Simulation summary

Crystal, Space group, System, Method, Remark, Principal ¹³C hyperfine value (smallest in size) [MHz], Principal ¹³C hyperfine value (middle in size) [MHz], Principal ¹³C hyperfine value (largest in size) [MHz], Core-polarization part of the isotropic ¹³C hyperfine coupling [MHz]
4H-SiC, P63mc, "Ca on Si's site, 4H polytype, charge +1, spin 3/2, on the quasi-cubic site of Si, about Cs symmetry, nucleus: C with 4 Si at 1.88 to 1.89 Å, 2.86 Å from the atom with the most spin, mean of 2 alike", HSE, a state with opposed spins is lower; the ground state is unsure, 2.72, 2.87, 8.90, -2.11
diamond (C), -, "Hg at a substitutional site (Hg(C)), charge 0, spin 1, about C2v symmetry, nucleus: C with 4 C at 1.49 to 1.57 Å, 1.49 Å from the atom with the most spin, mean of 4 alike", HSE, -, -8.54, -10.1, -11.0, 0.70